Calculated properties

When an oxygen–titanium defect pair (O_N–Ti_Al) in aluminium nitride (charge 0, spin 1, about Cs symmetry, nucleus: Al with 4 N at 1.84 to 1.90 Å, 3.16 Å from the atom with the most spin, mean of 2 alike) is calculated with DFT-HSE06, the ²⁷Al CQ is -3.58 MHz, the quadrupolar asymmetry parameter ηQ is 0.67, the ∫(ρ↑ − ρ↓) dV over the atom's Voronoi cell is 0.007 electrons, the s contribution to the site's PAW-sphere spin magnetisation is 0.003 electrons and the p contribution to the site's PAW-sphere spin magnetisation is 0.003 electrons. When a carbon–lanthanum defect pair (C_Al–La_Al) in alpha-aluminum(III) oxide (charge +2, spin 1/2, about C1 symmetry, nucleus: Al with 6 O at 1.84 to 1.97 Å, 3.75 Å from the atom with the most spin) is calculated with r²SCAN on HSE06 geometries (remark: the sign means little, as η is near 1), the ²⁷Al CQ is -1.81 MHz. We ran DD-PBE0 on HSE06 geometries on an aluminum–calcium defect pair (Al_Y–Ca_Y) in bixbyite yttrium sesquioxide (charge 0, spin 1/2, on the Y site with 6 O at a mean 2.28 Å and the Y site with 6 O at a mean 2.28 Å, about C1 symmetry, nucleus: Al with 4 O at 1.83 to 1.88 Å, part of the defect, 2.86 Å from the atom with the most spin) (remark: a lower, rearranged state exists) and found that its ²⁷Al CQ is -4.21 MHz and its ∫(ρ↑ − ρ↓) dV over the atom's Voronoi cell is -0.006 electrons.